DFT results

SevenNet-l3i5 (machine-learned potential) gives Hf5Al2C3 (R-3m) a modulus of rigidity (Hill average) of 73.50 GPa, a polycrystalline Young's modulus (Hill) of 187.9 GPa, a c11 of 254.3 GPa, a c12 of 100.6 GPa, a c13 of 90.61 GPa and a c33 of 208.1 GPa.

PET-OMAD-S (machine-learned potential) predicts that ordered GaP0.75Sb0.25 (R3m) has a heat of formation of -0.3 eV per atom.

LDA predicts that WVP2I2 (P-6m2) has an electronic density of states near the Fermi level (within about 0.2 eV) of 1.025 states/eV per atom.

PBEsol gives MoRu4 (P-6m2) (+1% biaxial strain in the (0001) plane) a volume of 14 Å³ per atom.